| Crystal | Case | Method | Remark | Internuclear distance of the scandium-hydrogen bond [angstrom] | Shortest Sc–C bond length [angstrom] | Longest Sc–C bond length [angstrom] | Bond length between adsorbate Sc and surface Cu [angstrom] | Height h above the top non-H atom of the adsorbate-free slab [angstrom] |
|---|---|---|---|---|---|---|---|---|
| pristine Cu(111) | Sc atom (bonded to H and 11 C, and to Cu of the surface) of intact adsorbed ScCp3, at a coverage of 1.14/nm² | r2SCAN+rVV10 | partly dissociated, with a bond stretched by over 18% | 2.12 | 2.46 | 2.62 | 3.40 | 3.4 |